Calculated properties

methylated amorphous SiO2 (a model of SiOCH), with 2.8 Si-CH3 and 1.4 OH per nm², reaction HexSH → C6H13S* + H* (by S-H scission, opening one of the surface's Si-O bonds; HexSH = hexanethiol), 1.45 nm² cell, gas at 10 Pa by transition-state theory on r2SCAN+rVV10 (remark: this method missed its lab check on sticking probabilities; one patch of a glass that a learned potential made; the slab may have a lower form; with estimated vibrations) → log10 of the prefactor of the reaction from the adsorbed state in s⁻¹ (250 °C) 11.9, log10 of the rate constant of the reaction from the adsorbed state in s⁻¹ (250 °C) -5.9